Computed values

formula & theory & remark & result \\
\hline
BaTiO3/YInO3 on SrTiO3(001) & a dielectric-dependent hybrid + SOC & this method failed a lab check: barrier for electrons & electron barrier from the first layer into the second 1.768 eV \\
interface between nickel monoaluminide (110) and zirconia(100) (polar orthorhombic hafnia type) & r2SCAN+rVV10 & this method failed a lab check: a work of adhesion's change between two substrates & work of separation 1.16 J/m²; work of adhesion (at most twice the metal's surface energy) 1.16 J/m²; contact angle 115 degrees \\